First-principles data

r²SCAN+SOC gives holes in BaP2 [P2_1/c] (remark: The undoped crystal's own electrons and holes change the coefficient by 10 μV/K or more up to 10¹⁸ per cm³ at 600 K and up to 10¹⁹ at 900 K, and the second set's often at heavier doping and lower temperature too. Those values hang on the gap, and on giving electrons and holes the same relaxation time. r2SCAN usually makes a gap too narrow. HSE06 gives these bands a gap of 1.12 eV) a S at carrier concentration 1e+18 cm⁻³ and T = 900 K of 8 μV/K. r²SCAN+rVV10 shifted to the HSE06 gap predicts that BaSSe [Cccm] has an α_direct at λ = 589 nm of 9.8 per μm. r²SCAN with HSE06 band edges gives substitutional W on the Hf site in HfO2 [Pca2_1] (in the growth that favours it most) (remark: further charges may be stable) a formation energy in the -4 charge state with the Fermi level at the valence band maximum of 21.34 eV. DFT (r2SCAN) gives the 197Au Mössbauer spectrum of Ba2AgAu [Amm2] a QS(Au) of 1.32 mm/s, a Vzz(Au) of 12.0 ×10²¹ V/m² and a quadrupole asymmetry parameter for gold of 0.44. DFT (r2SCAN) predicts that the 197Au Mössbauer spectrum of AuIrNiZn3Zr3 [P-6] has a QS(Au) of 2.02 mm/s, a Vzz(Au) of 19.0 ×10²¹ V/m² and a quadrupole asymmetry parameter for gold of 0.00. r²SCAN+rVV10 predicts that a Si3Ge (112) [diamond structure (110)]/NbRuSb (110) stack has an interfacial dipole shift of 1.01 eV. DFT (r2SCAN) predicts that AuGa2Ti2 [P4/mbm] has an Au NQCC (absolute value) of 22.1 MHz and a highest Au NQR frequency of 11.0 MHz. DFT (r2SCAN) gives the 193Ir Mössbauer spectrum of RhIrB [P21/m] a QS(Ir) of -1.66 mm/s, a Vzz(Ir) of -10.6 ×10²¹ V/m² and a quadrupole asymmetry parameter for iridium of 0.36.